Calculated properties

r²SCAN+rVV10 on rescaled PBEsol geometries predicts that atomic P_ads on the (110) face of Mo (molybdenum) [Im-3m] (unreconstructed vicinal (5 4 -1) surface, steps along [1-11], terrace width 11.5 Å, one P atom per 8.1 Å of step length) (remark: this method missed its lab check) has a step-edge binding energy Eb (most favourable terrace site to most favourable step site, positive for attraction to the step) of 0.32 eV, a change in step line energy upon P segregation from the terrace to the step edge of -40 meV/Å, a log10 enrichment factor of the preferred step site over the preferred terrace site from dilute-limit Boltzmann statistics at 25 °C of 5.5, a log10 enrichment factor of the preferred step site over the preferred terrace site from dilute-limit Boltzmann statistics at 200 °C of 3.5 and a log10 enrichment factor of the preferred step site over the preferred terrace site from dilute-limit Boltzmann statistics at 400 °C of 2.4.
r²SCAN+rVV10 on rescaled PBEsol geometries predicts that atomic P_ads on the (111) face of Cu (copper) [Fm-3m] (unreconstructed stepped (332) surface with 11.7 Å wide terraces separated by close-packed, {111}-microfaceted B steps, one P every 7.6 Å along the step direction) (remark: this method missed its lab check) has a step-edge binding energy Eb (most favourable terrace site to most favourable step site, positive for attraction to the step) of 0.77 eV, a change in step line energy upon P segregation from the terrace to the step edge of -102 meV/Å, a log10 enrichment factor of the preferred step site over the preferred terrace site from dilute-limit Boltzmann statistics at 25 °C of 13.0, a log10 enrichment factor of the preferred step site over the preferred terrace site from dilute-limit Boltzmann statistics at 200 °C of 8.2 and a log10 enrichment factor of the preferred step site over the preferred terrace site from dilute-limit Boltzmann statistics at 400 °C of 5.8.
DFT (PBEsol) predicts that the solute element In at the (111)-oriented free surface of Al (aluminum) [Fm-3m] (unreconstructed stepped (332) surface with 13.1 Å wide terraces separated by close-packed, {111}-microfaceted B steps, one In every 8.5 Å along the step direction) (remark: the same calculation in r2SCAN+rVV10 missed its lab check) has a step-edge binding energy Eb (most favourable terrace site to most favourable step site, positive for attraction to the step) of 0.27 eV, a change in step line energy upon In segregation from the terrace to the step edge of -31 meV/Å, a log10 enrichment factor of the preferred step site over the preferred terrace site from dilute-limit Boltzmann statistics at 25 °C of 4.5, a log10 enrichment factor of the preferred step site over the preferred terrace site from dilute-limit Boltzmann statistics at 200 °C of 2.9 and a log10 enrichment factor of the preferred step site over the preferred terrace site from dilute-limit Boltzmann statistics at 400 °C of 2.0.